Simulation summary

| crystal | space group | method | remark | result |
|---|---|---|---|---|
| monoclinic K4Pt2SeTe3 | Cm | GGA-PBEsol | - | hole effective mass (harmonic mean over directions) 1.428 m₀; mixing energy relative to K2PtTe2 and K2PtSe2 in the Immm structure 9.330 meV atom⁻¹ |
| orthorhombic AsFr2Sb2 | Fmmm | HSE | - | hole effective mass (harmonic mean over directions) 0.498 m₀; mixing energy relative to Fr2Sb3 and Fr2As3 in the Fmmm structure 18.03 meV atom⁻¹ |
| monoclinic tritin tetroxide | P21/c | r²SCAN+rVV10 | - | hole effective mass (harmonic mean over directions) 2.408 m₀ |
| triclinic Al5O36Sc3Y16 | P1 | GGA-PBEsol | doubtful | hole effective mass (harmonic mean over directions) 5.232 m₀ |
| HfSHBr | R3m | GGA-PBEsol | - | hole effective mass (harmonic mean over directions) 0.841 m₀ |
| monoclinic O4PtSn | C2/m | sX-LDA | doubtful | hole effective mass (harmonic mean over directions) 1.926 m₀ |
| rhombohedral AlGa2InO6 | R-3 | DFT-LDA | - | hole effective mass (harmonic mean over directions) 1.899 m₀ |
| trigonal LaO12Sb2Sn2Y | P31m | GGA-PBEsol | - | hole effective mass (harmonic mean over directions) 2.959 m₀; mixing energy relative to LaSnSbO6 and YSnSbO6 in the P-31m structure -0.439 meV atom⁻¹ |